First-principles data

amorphous WO3 with 4.1 OH per nm² (a model of tungsten's native oxide), reaction Ru(tmm)(CO)3 → Ru(tmm)(CO)2* + CO (Ru(tmm)(CO)3 = tricarbonyl(trimethylenemethane)ruthenium) at a full inhibitor layer of 3-hexyne (bound by hexyne + H* → C6H11*; 2.7 per nm²), less one molecule per cell,, 1.46 nm² cell by optB88-vdW//r²SCAN+rVV10 (remark: not checked against measurements; one patch of a glass that a learned potential made) → reaction energy (from the separated reactants to the adsorbed products) 0.61 eV, reaction energy (from the separated reactants to the separated products) 0.64 eV
native Mo oxide modelled as amorphous MoO<sub>3</sub> at an OH density of 4.1 nm⁻², after the reaction O-H* + MoOF<sub>4</sub> → O-MoOF<sub>3</sub>* + HF, reaction MoOF3* + H2 → MoHOF2* + HF, 1.46 nm² of surface per supercell by optB88-vdW//r²SCAN+rVV10 (remark: not checked against measurements; one patch of a glass that a learned potential made; the precursor's own reaction is doubtful) → reaction energy (from the separated reactants to the separated products) 1.19 eV
wurtzite CoO(0001) with 5.7 bridging OH per nm² (a model of native cobalt oxide), reaction Ru(cymene)(chd) → Ru(cymene)* + chd (Ru(cymene)(chd) = (1,3-cyclohexadiene)(p-cymene)ruthenium), 1.40 nm² of surface per supercell by rev-vdW-DF2//r²SCAN+rVV10 (remark: not checked against measurements; its electronic state is in doubt; this method nearly closes the oxide's gap) → reaction energy (from the separated reactants to the separated products) 0.36 eV, desorption energy of the gaseous product 0.55 eV
clean CoSi<sub>2</sub>(111) surface with Si-Co-Si trilayer termination, reaction Hf(NMe2)4 → C8H23HfN4* + H* (by C-H scission; Hf(NMe2)4 = tetrakis(dimethylamido)hafnium) at a full inhibitor layer of aniline (bound by aniline → C6H6N* + H*; 3.6 per nm²), less one molecule per cell,, 1.10 nm² of surface per supercell by rev-vdW-DF2//r²SCAN+rVV10 (remark: not checked against measurements) → reaction energy (from the separated reactants to the adsorbed products) -0.16 eV